According to DFT-HSE06, the (010) SrAu2SiSe4 surface in I222, orthorhombic (15.4 Å thick film) has an ionization potential (IP) of 5.9 eV.
According to BEEF-vdW, a Si substitutional on W in 2H-WSe2 in P63/mmc, hexagonal (substituted fraction x = 1/8) has a ΔE_sub of 3.6 eV.
According to DFT-HSE06, a neutral vacant Ac site in Ac2MnO2Se2 in P-1, triclinic (cell size N_atoms = 28) has a calculated largest spacing between adjacent energy levels near the Fermi level of 1.494 eV, a calculated HOMO-LUMO gap of 1.494 eV, a net spin magnetization integrated over the cell of 1 Bohr magnetons and a maximum local spin moment of 4.217 Bohr magnetons.
At the CHGNet 0.3.0 (machine-learned potential) level, the (11-20) VSnO2 surface in R-3m, rhombohedral (4.6 Å thick film) shows an E_surf of 0.7 J m-2.
At the r²SCAN+SOC level, Hf3Si2 in P4/mbm, tetragonal shows a calculated band-gap energy of 0.0 eV.
At the MACE-MPA-0 (machine-learned potential) level, Ca3SeC3 in P-6m2 shows a min. optical phonon freq. at Γ (imag. as negative) of 102.5 cm⁻¹.
At the DFT-HSE06 level, the (100) CoPt2 surface in I4/mmm, tetragonal (5.4 Å thick film) shows a calculated band-gap energy of 0.0 eV.
At the mBJ level, CuZnP2O7 in C2/c, monoclinic shows a maximum local spin moment of 0.852 Bohr magnetons.
At the DFT-HSE06 level, the (100) surface of Sr2ZnNAs in P21/m (19.5 Å film) shows an ionization potential (IP) of 2.5 eV.
According to DFT-r2SCAN, Sr2HfZrO6 in P4/m, tetragonal has a hole effective mass m_h* harmonically averaged over directions of 1.250 m0, a Hill shear modulus of 103.1 GPa, a Hill-averaged Young's modulus of 255.5 GPa, a highest Gamma-point phonon wavenumber of the calculated cell of 792.0 cm⁻¹, a median optical excitation energy of 9.188 eV and an isotropic Poisson ratio (VRH) of 0.240.
At the DFT-HSE06 level, a neutral Zn-on-Al antisite in CaZnAl in C2/m (36-atom cell) shows an electronic density of states near the Fermi level (within about 0.4 eV) of 0.384 states/eV per atom.
At the DFT-HSE06 level, a (10-10) film of Sc3RhNi2Sn3 (thickness ≈ 13 Å, indices referred to the ordered cell, Ti substituted for the outermost Sc) shows a calculated band-gap energy of 0.0 eV.